Task: estimate the HISS result for Ba3Al2In4 (space group C2/m) (at a pressure of 1.5 GPa).
Answer: cell volume per atom 31 Å3/atom